First-principles data

At the r²SCAN+rVV10 level, ZnGeAs2 [Pbam, #55] shows a net magnetic moment of 0.00 μB/atom.

According to r2SCAN, the Sn2Au3Si3P6 (100) surface [I-43m, #217] (remark: may be polar) has a surface energy of 0.83 J/m2.

According to HSE06, CdMgBaAs2 [Cmme, #67] (carriers: both) has an electron mass in HSE06, in the lightest direction of 0.24 mₑ, an electron mass in HSE06, in the heaviest direction of 1.53 mₑ, an assured density-of-states mass of the electrons in HSE06 of 0.44 mₑ, a complexity factor of the electrons in HSE06 of 1.4, an assured complexity factor of the electrons in HSE06 of 1.4 and a least vertical distance from the electrons' band to the next, near its edge, in HSE06 of 0.37 eV.

At the phonons alone in PBEsol, at 300 K level, NiHoC2 [Amm2, #38] shows a mean free path of electrons at 300 K of 4.1 nm.

At the r²SCAN+U level, Zn2VO4 [Imma] shows a bulk modulus of 182 GPa.

At the r²SCANh level, Au4SiO8 [P-4m2] (remark: without LO-TO splitting) shows a highest zone-center phonon frequency of 900 cm-1.

According to Meep, on r²SCAN with the gap of HSE06, Pt3Ir4Hf4Sc3Sb7 [R3m, #160] (gap: HSE06) has a mask's difference in best focus between two pitches of 5.8 nm and a contrast of the mask's dense lines of 94.7 %.

At the r²SCAN+rVV10 level, SnHgCu2Te3S [Cm, #8] shows a net magnetic moment of 0.00 μB/atom.

According to AMSET (on r²SCAN's bands), BiCaO3 [R3, #146] (wavelength: 430, thickness: 400, diameter: 20, bias: 0.8, gap: G0W0, bands: semilocal) has a mobility of electrons in the photodiode of 35.7 cm²/(V s) and a mobility of holes in the photodiode of 7.7 cm²/(V s).

At the r2SCAN level, the Ca3Li2O4 (10-17) surface [R-3m, #166] shows a surface energy of 0.74 J/m2.

According to r2SCAN, the YSiBrF4 (001) surface [P2_1/m, #11] has a surface energy of 0.01 J/m2.

According to a photodiode's simulation (drift-diffusion, with HSE06's gap and carriers and r²SCAN+rVV10's spectrum), RuAs4 [P21/c] (wavelength: 980, thickness: 1000, diameter: 20, bias: 1, gap: HSE06, bands: hse06) has a photodiode bandwidth of 13.88 GHz, a quantum efficiency at 980 nm of 100 %, a bandwidth-efficiency product of 13.87 GHz and a saturation current density of 1217.7 A/cm².

At the r²SCAN+rVV10 level, Na2PO3 [C2/m, #12] shows a shear modulus of 28 GPa and a Young's modulus of 70 GPa.

At the PBEsol level, NbZr2C2N [Immm, #71] shows a shear modulus of 189 GPa and a Young's modulus of 460 GPa.

According to r2SCAN, Pd6RhLi4P6 [Im-3m, #229] has a density of 6.58 g/cm³, an energy above competing phases of 49 meV/atom, a cohesive energy of 3.98 eV/atom and a states at Fermi level of 0.27 per eV per atom.

According to Boltzmann equation in r²SCAN+rVV10, Sn3Na2CsSb3 [P3m1, #156] (temperature: 300) has a mean lattice thermal conductivity at 300 K by the Boltzmann equation in r2SCAN of 1.00 W/(m K), a lattice thermal conductivity in its worst direction at 300 K by the Boltzmann equation in r2SCAN of 0.57 W/(m K), a ratio of the best direction's lattice thermal conductivity to the worst's at 300 K by the Boltzmann equation in r2SCAN of 2.12, a mean width of the phonons, as a share of their frequency, at 300 K by the Boltzmann equation in r2SCAN of 4.34 % and a share of the lattice thermal conductivity that is tunnelling between modes at 300 K by the Boltzmann equation in r2SCAN of 9.75 %.

At the r2SCAN level, Ca2Na2N [R-3m, #166] shows a net magnetic moment of 0.00 μB/atom.

At the Boltzmann equation in r²SCAN+rVV10 level, MgZnTeSe [R3m] shows a share of the lattice thermal conductivity that is tunnelling between modes at 300 K by the Boltzmann equation in r2SCAN of 0.50 %, a ratio of the best direction's lattice thermal conductivity to the worst's at 300 K by the Boltzmann equation in r2SCAN of 1.37, a lattice thermal conductivity in r2SCAN with dispersion forces at 300 K in the worst direction of 11 W/(m K), a mean width of the phonons, as a share of their frequency, at 300 K by the Boltzmann equation in r2SCAN of 0.87 % and a mean lattice thermal conductivity at 300 K by the Boltzmann equation in r2SCAN of 13.69 W/(m K).

At the AMSET without the carriers' screening of phonons (r²SCAN's bands fitted to HSE06's, with spin-orbit coupling) level, ZnSb2 [P4_12_12, #92] (temperature: 900, bands: hse06, carriers: electrons, doping: 19) shows a rate at which polar phonons scatter electrons in the pure crystal at 900 K of 20.6 per ps and a Seebeck coefficient with 10¹⁹ electrons per cm³ at 900 K by AMSET of -517 μV/K.

At the an optimally tuned hybrid (PBE-based, with a spin-orbit correction) level, MgCsP7 [P2_12_12_1, #19] shows a calculated excess of the least direct gap over the band gap, by the optimally tuned hybrid of 0.02 eV.

At the r2SCAN level, Sr21Nd6O26 [I4/mmm] shows a contrast of the reflectance between polarisations at 555 nm of 17 points.

At the r²SCAN+U level, SnNiSi2O7 [C2, #5] (temperature: 300) (remark: without scattering by spins) shows a lattice thermal conductivity in its best direction at 300 K by the Boltzmann equation in r2SCAN+U of 3.83 W/(m K), a mean lattice thermal conductivity with one isotope of each element at 300 K by the Boltzmann equation in r2SCAN+U of 3.25 W/(m K), a lattice thermal conductivity along a at 300 K by the Boltzmann equation in r2SCAN+U of 2.86 W/(m K), a lattice thermal conductivity along b at 300 K by the Boltzmann equation in r2SCAN+U of 3.00 W/(m K) and a lattice thermal conductivity along c at 300 K by the Boltzmann equation in r2SCAN+U of 3.74 W/(m K).

At the r²SCAN+DMFT at 600 K, paramagnetic, with an assumed rate for phonons level, Ni6CuO12 [C2/m, #12] (double counting: following, bands: r2scan, kelvin: 600) shows a resistivity at 600 K by DMFT of 337 μΩ cm.

At the r²SCAN+rVV10 level, the (110) surface of Cs2KSbF6 [I4/m] shows a surface energy of 0.12 J/m2.